DFT results

## H$_2$ interstitial in amorphous Ga-Zn oxide with a cation ratio of Ga:Zn = 1:5, mean over sites beside voids
HSE06 + transition-state theory with r²SCAN prefactors results
remark: a learned potential made the glass; not checked against measurements
log10 of the lowest-energy-barrier H$_2$ hop rate per second at 100 °C (charge 0): 0.3
log10 of the lowest-energy-barrier H$_2$ hop rate per second at 250 °C (charge 0): 3.7
log10 of the lowest-energy-barrier H$_2$ hop rate per second at 400 °C (charge 0): 5.6

## Cl on O's site in amorphous In-Zn oxide (In:Zn = 1:3), mean over sites
HSE06 + transition-state theory with r²SCAN prefactors results
remark: a learned potential made the glass; not checked against measurements; a lower hop is often missed; one hop doesn't show how mobile it is
log10 of the lowest-barrier hop rate per second, charge +1, Cl moving to another site, at 100 °C: -14.0
log10 of the lowest-barrier hop rate per second, charge +1, Cl moving to another site, at 250 °C: -6.3
log10 of the lowest-barrier hop rate per second, charge +1, Cl moving to another site, at 400 °C: -2.0

## substitutional hydrogen on an oxygen site, H_O, in amorphous aluminum tin zinc oxide (Al:Sn:Zn = 1:2:4), mean over sites
HISS + transition-state theory with r²SCAN prefactors results
remark: a learned potential made the glass; not checked against measurements
log10 hopping rate [s⁻¹], easiest (lowest-E$_a$) H hop among metals, charge +1, 100 °C: -8.8
log10 hopping rate [s⁻¹], easiest (lowest-E$_a$) H hop among metals, charge +1, 250 °C: -2.6
log10 hopping rate [s⁻¹], easiest (lowest-E$_a$) H hop among metals, charge +1, 400 °C: 0.9

## (H$_2$)_i in amorphous In–Ga–Zn–O (In:Ga:Zn = 3:2:1), mean over sites beside voids
HSE06 + transition-state theory with r²SCAN prefactors results
remark: a learned potential made the glass; not checked against measurements
log10 of the lowest-energy-barrier H$_2$ hop rate per second at 100 °C (charge 0): -0.6
log10 of the lowest-energy-barrier H$_2$ hop rate per second at 250 °C (charge 0): 3.2
log10 of the lowest-energy-barrier H$_2$ hop rate per second at 400 °C (charge 0): 5.2

## F on O's site in amorphous In-Ga-Zn oxide (In:Ga:Zn = 2:1:2), mean over sites
r²SCAN + transition-state theory results
remark: a learned potential made the glass; not checked against measurements; a lower hop is often missed; one hop doesn't show how mobile it is
log10 of the lowest-barrier hop rate per second, charge +1, F moving to another site, at 100 °C: -5.7
log10 of the lowest-barrier hop rate per second, charge +1, F moving to another site, at 250 °C: -0.3
log10 of the lowest-barrier hop rate per second, charge +1, F moving to another site, at 400 °C: 2.7

## molecular O$_2$ interstitial defect in low-density a-InGaZnO$_4$ (5.53 g/cc), mean over sites beside voids
HSE06 (relaxed in HSE06) + transition-state theory with r²SCAN prefactors results
remark: a learned potential made the glass; not checked against measurements; it may sooner change its charge at most sites; a lower hop is often missed; one hop doesn't show how mobile it is
log10 of the lowest-energy-barrier O$_2$ hop rate per second at 100 °C (charge 0): -10.7
log10 of the lowest-energy-barrier O$_2$ hop rate per second at 250 °C (charge 0): -4.4
log10 of the lowest-energy-barrier O$_2$ hop rate per second at 400 °C (charge 0): -1.0

## an O vacancy in amorphous Ga-Zn oxide (Ga:Zn = 2:1), mean over sites
HSE06 + transition-state theory with r²SCAN prefactors results
remark: a learned potential made the glass; not checked against measurements
log₁₀ Γ$_v$ (Γ$_v$ in s⁻¹), minimum-barrier vacancy hop, charge +2, T = 100 °C: 2.9